formula	space group	method	result
YInTe2	Amm2	DFT (LDA)	formation energy -0.99 eV per atom
tetragonal Zn₃Al	I4/mmm	HSEsol	calculated band gap 0.00 eV
orthorhombic Pb₂SnS₃	Pmmn	rev-vdW-DF2	volume 26.7 Å³ per atom
trigonal Sc₂HfRh₂	P3̄m1	SCAN	volume 19.3 Å³ per atom
ZnAl2SnO6	R3	r2SCAN+D3(BJ)-ATM	formation energy -2.51 eV per atom
monoclinic Ga₄Sn	C2/m	DFT-PBEsol	bulk modulus 53 GPa
tetragonal SrCo₂Ge₂	I4/mmm	PBEsol+DMFT	calculated band gap 0.00 eV
monoclinic InGaAl₄P₂Bi₄	Cm	HISS+SOC	volume 28.0 Å³ per atom